Simulation summary

| Compound | Case | Functional | Remark | O K-edge peak absorption cross section (single peak) [Mb] |
|---|---|---|---|---|
| InGaZnO4 in a low-density amorphous state at 4.75 g/cm³ | O atom (of a hydroxyl; neighbours Zn at 1.96 Å (which has 4 O), Zn at 2.02 Å (4 O), In at 2.52 Å (5 O); H at 0.963 Å; 0.96 Å from the defect) at interstitial H (charge +1; as a hydroxyl; nearest metals Zn at 2.6 Å, Zn at 2.6 Å and In at 3.1 Å), spectrum broadened by 1 eV, photon energies calibrated using the experimental ZnO peak | LAK with a full core hole on r²SCAN geometries | not checked against measurements; a learned potential made the glass | 1.81 |